| compound | space group | functional | volume [Å³ per atom] |
|---|---|---|---|
| Ta4ZrNb | P2/m, #10 | DFT-r2SCAN | 18.8 |